r2SCAN predicts that Ca2ScZrO6 (P21/c) has a formation enthalpy of -3.30 eV per atom.
r2SCAN predicts that Ir5Co (Amm2) has a formation enthalpy of 0.06 eV per atom.
r2SCAN+rVV10 predicts that Hf2Ra3Se7 (I4/mmm) has a formation enthalpy of -1.96 eV per atom.
r2SCAN+rVV10 predicts that ZrBaI6 (C2/m) has a formation enthalpy of -1.38 eV per atom.
r2SCAN+U predicts that CrHPO3·2H2O (P212121) has a formation enthalpy of -1.48 eV per atom.
r2SCAN+rVV10 predicts that C15H7N3S2 (P21/m) has a formation enthalpy of 0.22 eV per atom.
r2SCAN gives Sn2Sc4CN (P-3m1) a formation enthalpy of -1.10 eV per atom.
r2SCAN gives In2Pt2Pd5 (C2/m) a formation enthalpy of -0.37 eV per atom.